Computed values

Cu2 Si2 Th1 (I4/mmm) by r²SCAN → mean ε2 of the transitions between bands from 800 to 2500 nm 27.7, mean absorption of a small sphere in water from 700 to 1350 nm 5.5 μm² per μm³, mean absorption of a small sphere in water from 400 to 700 nm 11.3 μm² per μm³
Al1 Sr2 Zn2 (Immm) by r²SCAN → mean ε2 of the transitions between bands from 800 to 2500 nm 28.1, mean absorption of a small sphere in water from 700 to 1350 nm 5.2 μm² per μm³, mean absorption of a small sphere in water from 400 to 700 nm 22.4 μm² per μm³
Ta4AlC3 MAX phase by r²SCAN → mean ε2 of the transitions between bands from 800 to 2500 nm 20.6, mean absorption of a small sphere in water from 700 to 1350 nm 3.7 μm² per μm³, mean absorption of a small sphere in water from 400 to 700 nm 10.3 μm² per μm³
Ge3 S1 Th4 (R-3m) by r²SCAN → mean ε2 of the transitions between bands from 800 to 2500 nm 14.2, mean absorption of a small sphere in water from 700 to 1350 nm 7.5 μm² per μm³, mean absorption of a small sphere in water from 400 to 700 nm 13.7 μm² per μm³
Ta5NbC6 (C2/m) by r²SCAN → mean ε2 of the transitions between bands from 800 to 2500 nm 17.4, mean absorption of a small sphere in water from 700 to 1350 nm 3.6 μm² per μm³, mean absorption of a small sphere in water from 400 to 700 nm 27.8 μm² per μm³
Ba1 In2 Pd1 (Cmcm) by r²SCAN+rVV10 → mean ε2 of the transitions between bands from 800 to 2500 nm 31.3, mean absorption of a small sphere in water from 700 to 1350 nm 6.8 μm² per μm³, mean absorption of a small sphere in water from 400 to 700 nm 20.8 μm² per μm³
Sc5 Se4 Si1 (I4/m) by r²SCAN → mean ε2 of the transitions between bands from 800 to 2500 nm 6.5, mean absorption of a small sphere in water from 700 to 1350 nm 17.8 μm² per μm³, mean absorption of a small sphere in water from 400 to 700 nm 15.8 μm² per μm³
Al1 Ta3 (Pm-3n) by r²SCAN → mean ε2 of the transitions between bands from 800 to 2500 nm 34.1, mean absorption of a small sphere in water from 700 to 1350 nm 5.0 μm² per μm³, mean absorption of a small sphere in water from 400 to 700 nm 12.6 μm² per μm³
Ga2 Ge1 Nd2 (Cmcm) by r²SCAN → mean ε2 of the transitions between bands from 800 to 2500 nm 22.4, mean absorption of a small sphere in water from 700 to 1350 nm 6.3 μm² per μm³, mean absorption of a small sphere in water from 400 to 700 nm 11.7 μm² per μm³
Pt3 Si4 (C2/m) by r²SCAN → mean ε2 of the transitions between bands from 800 to 2500 nm 24.6, mean absorption of a small sphere in water from 700 to 1350 nm 7.0 μm² per μm³, mean absorption of a small sphere in water from 400 to 700 nm 19.6 μm² per μm³
Ir7 Pt1 (Fm-3m) by r²SCAN+rVV10 → mean ε2 of the transitions between bands from 800 to 2500 nm 57.0, mean absorption of a small sphere in water from 700 to 1350 nm 1.72 μm² per μm³, mean absorption of a small sphere in water from 400 to 700 nm 7.2 μm² per μm³
S2 Te1 Y4 (R-3m) by r²SCAN+rVV10 → mean ε2 of the transitions between bands from 800 to 2500 nm 26.9, mean absorption of a small sphere in water from 700 to 1350 nm 7.1 μm² per μm³, mean absorption of a small sphere in water from 400 to 700 nm 28.6 μm² per μm³
In3Se4 (R-3m) by r²SCAN+rVV10 → mean ε2 of the transitions between bands from 800 to 2500 nm 5.5, mean absorption of a small sphere in water from 700 to 1350 nm 12.29 μm² per μm³, mean absorption of a small sphere in water from 400 to 700 nm 7.9 μm² per μm³
CaMgAl (Imma) by r²SCAN → mean ε2 of the transitions between bands from 800 to 2500 nm 34.3, mean absorption of a small sphere in water from 700 to 1350 nm 4.5 μm² per μm³, mean absorption of a small sphere in water from 400 to 700 nm 22.5 μm² per μm³
Au1 O2 Pd1 (C2/m), wavelength: 633, thickness: 10 by r²SCAN → mean ε2 of the transitions between bands from 800 to 2500 nm 22.0
ScPtSn (P-62c) by r²SCAN → mean ε2 of the transitions between bands from 800 to 2500 nm 21.5, mean absorption of a small sphere in water from 700 to 1350 nm 3.26 μm² per μm³, mean absorption of a small sphere in water from 400 to 700 nm 11.6 μm² per μm³
Se1 Zr2 (Pnnm) by r²SCAN+rVV10 → mean ε2 of the transitions between bands from 800 to 2500 nm 35.5, mean absorption of a small sphere in water from 700 to 1350 nm 4.9 μm² per μm³, mean absorption of a small sphere in water from 400 to 700 nm 14.6 μm² per μm³
Ag2 Cd1 In1 (Pmm2) by r²SCAN → mean ε2 of the transitions between bands from 800 to 2500 nm 29.3, mean absorption of a small sphere in water from 700 to 1350 nm 3.0 μm² per μm³, mean absorption of a small sphere in water from 400 to 700 nm 10.9 μm² per μm³
Co7 Fe3 (C2/m) by r²SCAN+rVV10 → mean ε2 of the transitions between bands from 800 to 2500 nm 16.5, mean absorption of a small sphere in water from 700 to 1350 nm 5.9 μm² per μm³, mean absorption of a small sphere in water from 400 to 700 nm 14.7 μm² per μm³
ZrTaSb (Pnma) by r²SCAN → mean ε2 of the transitions between bands from 800 to 2500 nm 37.1, mean absorption of a small sphere in water from 700 to 1350 nm 4.9 μm² per μm³, mean absorption of a small sphere in water from 400 to 700 nm 14.2 μm² per μm³
Ti3Al (P63/mmc) by r²SCAN → mean ε2 of the transitions between bands from 800 to 2500 nm 45.8, mean absorption of a small sphere in water from 700 to 1350 nm 4.9 μm² per μm³, mean absorption of a small sphere in water from 400 to 700 nm 12.7 μm² per μm³
C1 N3 Ta4 (Pm-3m) by r²SCAN → mean ε2 of the transitions between bands from 800 to 2500 nm 35.9, mean absorption of a small sphere in water from 700 to 1350 nm 0.8 μm² per μm³, mean absorption of a small sphere in water from 400 to 700 nm 15.8 μm² per μm³
Mo5 Nb7 (Cmmm) by r²SCAN → mean ε2 of the transitions between bands from 800 to 2500 nm 34.4, mean absorption of a small sphere in water from 700 to 1350 nm 3.9 μm² per μm³, mean absorption of a small sphere in water from 400 to 700 nm 11.0 μm² per μm³
Hf5N2 (C2/c) by r²SCAN → mean ε2 of the transitions between bands from 800 to 2500 nm 34.0, mean absorption of a small sphere in water from 700 to 1350 nm 5.8 μm² per μm³, mean absorption of a small sphere in water from 400 to 700 nm 16.9 μm² per μm³
Pd5 Se4 (P21/c) by r²SCAN → mean ε2 of the transitions between bands from 800 to 2500 nm 43.2, mean absorption of a small sphere in water from 700 to 1350 nm 5.2 μm² per μm³, mean absorption of a small sphere in water from 400 to 700 nm 24.5 μm² per μm³
Ag3 O1 (P-31m) by r²SCAN → mean ε2 of the transitions between bands from 800 to 2500 nm 8.6, mean absorption of a small sphere in water from 700 to 1350 nm 4.5 μm² per μm³, mean absorption of a small sphere in water from 400 to 700 nm 14.8 μm² per μm³
S1 Te3 Y3 (I4132) by r²SCAN → mean ε2 of the transitions between bands from 800 to 2500 nm 5.0, mean absorption of a small sphere in water from 700 to 1350 nm 8.7 μm² per μm³, mean absorption of a small sphere in water from 400 to 700 nm 11.8 μm² per μm³
Ba2 In7 Zn1 (P4mm) by r²SCAN+rVV10 → mean ε2 of the transitions between bands from 800 to 2500 nm 26.5, mean absorption of a small sphere in water from 700 to 1350 nm 4.9 μm² per μm³, mean absorption of a small sphere in water from 400 to 700 nm 11.9 μm² per μm³
Os1 Ti5 (C2/m) by r²SCAN → mean ε2 of the transitions between bands from 800 to 2500 nm 36.0, mean absorption of a small sphere in water from 700 to 1350 nm 5.2 μm² per μm³, mean absorption of a small sphere in water from 400 to 700 nm 9.9 μm² per μm³
Bi2 Fe1 Lu6 (P-62m) by r²SCAN+rVV10 → mean ε2 of the transitions between bands from 800 to 2500 nm 27.0, mean absorption of a small sphere in water from 700 to 1350 nm 6.2 μm² per μm³, mean absorption of a small sphere in water from 400 to 700 nm 14.2 μm² per μm³
Ac2 Hg5 (Ibam) by r²SCAN → mean ε2 of the transitions between bands from 800 to 2500 nm 49.6, mean absorption of a small sphere in water from 700 to 1350 nm 4.4 μm² per μm³, mean absorption of a small sphere in water from 400 to 700 nm 20.6 μm² per μm³
Ge1 Sc1 Tb1 (I4/mmm) by r²SCAN → mean ε2 of the transitions between bands from 800 to 2500 nm 15.2, mean absorption of a small sphere in water from 700 to 1350 nm 4.7 μm² per μm³, mean absorption of a small sphere in water from 400 to 700 nm 16.5 μm² per μm³